Computed values

* bilayer HfS2 (antiparallel, AbC AcB stacking), under a normal load of 2 GPa, stacking sequence read from the bottom, uppercase = anion: LDA (remark: not checked against measurements) vdW gap d_vdW (atomic plane to atomic plane) 2.695 Å, change in electrostatic potential from the bottom vacuum to the top vacuum 72.2 mV, interlayer C-mode frequency (rigid-layer approximation) 18.3 cm^-1, layer-breathing phonon frequency with the layers treated as rigid 45.7 cm^-1, ΔV (electrostatic potential averaged over atomic sites, top layer − bottom layer) 53.7 mV
* N dopant at the O site of amorphous In-Zn-O with cation ratio In:Zn = 2:1, defect charge 0, three N–In bonds of 2.11, 2.15 and 2.16 Å: r2SCAN (remark: a learned potential made the glass) Bader charge on that N atom -1.14 e
* HfF4(100) facet, reaction Hf(NMe2)3* + F* + HNMe2(g) → Hf(NMe2)4* + HF(g) at a top Hf atom (originally bonded to 6 F), in-plane supercell area: 1.52 nm2: HSE06-D3(BJ)//r²SCAN+rVV10 (remark: not checked against measurements; a state may be metastable) reaction energy ΔE for taking up the ligand 0.63 eV
* the gas-phase dissociation CClBrI → CClI + Br: CCSD(T)//ωB97X-D3(BJ) (remark: not checked against measurements) ΔE_diss(0 K) 2.26 eV